Simulation summary

1. Pd5Sn (R32): DFT-HSE06 lowest Γ-point phonon frequency excluding acoustic modes (imaginary reported as negative) 65.87 cm-1
2. AgAl5 (Pmmm): DFT-r2SCAN lowest Γ-point phonon frequency excluding acoustic modes (imaginary reported as negative) 84.79 cm-1
3. ordered In0.5Ga0.5Se (R-3m): PET-OMAD-S (machine-learned potential) lowest Γ-point phonon frequency excluding acoustic modes (imaginary reported as negative) 84.93 cm-1
4. CuPO4 (I-4): DFT-r2SCAN lowest Γ-point phonon frequency excluding acoustic modes (imaginary reported as negative) 190.6 cm-1, lattice thermal conductivity at 300 K, averaged over x, y and z 12.78 W m⁻¹ K⁻¹, in-plane (⊥ c) lattice thermal conductivity at 300 K 16.51 W m⁻¹ K⁻¹, c-axis κ_lat at 300 K 5.336 W m⁻¹ K⁻¹, orientation-averaged phonon thermal conductivity at 300 K for isotopically pure material 12.85 W m⁻¹ K⁻¹
5. BeZn3Se2Te2 (Pmm2): DFT-r2SCAN lowest Γ-point phonon frequency excluding acoustic modes (imaginary reported as negative) 51.33 cm-1, ⟨ε∞⟩ 6.954, n∞ (orientational average) 2.637
6. RbNaS (P4/nmm): DFT-PBEsol lowest Γ-point phonon frequency excluding acoustic modes (imaginary reported as negative) 65.27 cm-1, lattice thermal conductivity at 300 K, averaged over x, y and z 1.507 W m⁻¹ K⁻¹, in-plane (⊥ c) lattice thermal conductivity at 300 K 1.627 W m⁻¹ K⁻¹, c-axis κ_lat at 300 K 1.268 W m⁻¹ K⁻¹, orientation-averaged phonon thermal conductivity at 300 K for isotopically pure material 1.511 W m⁻¹ K⁻¹
7. anti-CdCl2-type diyttrium carbide, +0.8% equibiaxial strain in (0001): DFT (LDA) lowest Γ-point phonon frequency excluding acoustic modes (imaginary reported as negative) 135.6 cm-1
8. Y2Au2Zn (Cmmm): DFT-r2SCAN lowest Γ-point phonon frequency excluding acoustic modes (imaginary reported as negative) 56.38 cm-1
9. ordered Cd0.75Hg0.25Te (R3m), under uniaxial strain of +2.25% in the [1-100] direction: DFT-HSE06 lowest Γ-point phonon frequency excluding acoustic modes (imaginary reported as negative) 21.63 cm-1
10. ordered Ba0.5Sr0.5F (R-3m), -1.5% equibiaxial strain in (0001): DFT-HSE06 lowest Γ-point phonon frequency excluding acoustic modes (imaginary reported as negative) 73.79 cm-1
11. Zr2HfNbSe8 (C2/m): rVV10 lowest Γ-point phonon frequency excluding acoustic modes (imaginary reported as negative) 57.61 cm-1
12. ordered LaRuGe0.5Si0.5 (P4mm), under 4 GPa pressure: CHGNet 0.3.0 (machine-learned potential) lowest Γ-point phonon frequency excluding acoustic modes (imaginary reported as negative) 51.11 cm-1
13. LiGaSeS (I2_12_12_1): CHGNet 0.3.0 (machine-learned potential) lowest Γ-point phonon frequency excluding acoustic modes (imaginary reported as negative) 42.80 cm-1
14. Rb2ZnSnTe4 (I-42m): DFT-PBEsol lowest Γ-point phonon frequency excluding acoustic modes (imaginary reported as negative) 42.30 cm-1
15. LaAu2ZnSi (I-4m2): DFT-PBEsol lowest Γ-point phonon frequency excluding acoustic modes (imaginary reported as negative) 42.22 cm-1
16. Cs3NaSe (Pm-3m): SOGGA lowest Γ-point phonon frequency excluding acoustic modes (imaginary reported as negative) 22.25 cm-1, double refraction (ne − no) 0.000
17. Cd3Zn3SeTe5 (P3m1), under uniaxial strain of +2% in the [0001] direction: DFT-HSE06 lowest Γ-point phonon frequency excluding acoustic modes (imaginary reported as negative) 21.92 cm-1
18. MnRh2Ga (Fm-3m): SevenNet-0 (machine-learned potential) lowest Γ-point phonon frequency excluding acoustic modes (imaginary reported as negative) 117.4 cm-1
19. ordered RuAl0.5Ga0.5 (P4/mmm): HSE12 lowest Γ-point phonon frequency excluding acoustic modes (imaginary reported as negative) 102.5 cm-1
20. 2H-niobium disulfide, under uniaxial strain of +3% in the [11-20] direction: HSE06+D3(BJ) lowest Γ-point phonon frequency excluding acoustic modes (imaginary reported as negative) 44.18 cm-1
21. SrMgAgSi2 (I-4m2): DFT-PBEsol lowest Γ-point phonon frequency excluding acoustic modes (imaginary reported as negative) 102.8 cm-1, phonon resistivity ρph perpendicular to c at T = 300 K 9.845 uOhm cm, phonon-induced electrical resistivity in the c direction at 300 K 11.55 uOhm cm, λep 0.169, electron mean free path at 300 K 22.01 nm
22. BePbSb2 (I-42d), +2% equibiaxial strain in (100), other strain components zero: PET-OMAD-S (machine-learned potential) lowest Γ-point phonon frequency excluding acoustic modes (imaginary reported as negative) 46.67 cm-1
23. AuNiIn (F-43m): DFT-PBEsol lowest Γ-point phonon frequency excluding acoustic modes (imaginary reported as negative) 125.1 cm-1
24. TaCrIr10 (C2/m): SevenNet-0 (machine-learned potential) lowest Γ-point phonon frequency excluding acoustic modes (imaginary reported as negative) 52.66 cm-1